- Zr2AuAg [Cmmm]: GGA-PBEsol lowest optical phonon at the zone centre (negative if imaginary) 67.53 cm⁻¹, electron-phonon coupling constant λ 0.745, electrons' mean free path at 300 K 3.742 nm